| compound | case | method | remark | vacuum level at the polarization's positive face minus that at its negative face [eV] |
|---|---|---|---|---|
| isolated slab with 6 metal-atom layers built from bulk ferroelectric Pca21 HfO2 in the (001) orientation | polar axis c, with 2 × (OH⁻ added on the positive face and H⁺ added on the negative face) per 26 Å² cell, faces named by its polarization as cut | PBEsol on r²SCAN+rVV10 geometries | not checked against measurements; the film left that phase as it relaxed, and what it became depends on the search; sensitive to the arrangement of H | 0.00 |